Computed values

crystal	symmetry	method	theoretical widest DOS gap near the Fermi level E_F [eV]	theoretical E_LUMO − E_HOMO [eV]
cubic TiSiO₄	F-43m, no. 216	LDA+U	4.353	4.353